According to HSE06 ΔSCF on r²SCAN+rVV10 geometries, a surface Hf atom (bonded to 6 O, and to As of the adsorbate; 1.1 Å below the adsorbate-free surface's top heavy atom) beside intact adsorbed AsH3 on surface-hydroxylated m-HfO2(001) (7.6 OH_br/nm²) (adsorption density 0.95 nm⁻²) (remark: its lab check passed, but had no case like this; less sure for a transition metal in a compound) has a Hf 4f7/2 binding energy shift relative to the substrate peak of -0.05 eV.